Calculations on the reaction Mo(C6H6)* + H2 → Mo(H2)* + C6H6 (with the co-reactant's H-H bond parted) on AlN(0001), with NH2 on three in four of the top Al atoms and NH3 on the rest, carrying the product of Mo(C6H6)2 → Mo(C6H6)* + C6H6 (1.00 nm² cell, gas at 10 Pa) with transition-state theory on rev-vdW-DF2//r2SCAN+rVV10 (remark: not checked against measurements; a lower path may exist; from a constrained structure, not a true saddle; its electronic state is in doubt; the polar slab has an unscreened field; the precursor's own reaction is doubtful; with estimated vibrations) yield an Arrhenius activation energy at 250 °C, relative to the adsorbed state of 1.74 eV, a log10 of the surface reaction rate constant relative to the adsorbed state, k in s⁻¹, T = 250 °C of -6.8 and a log10 of the reactive sticking probability at 250 °C of -18.5.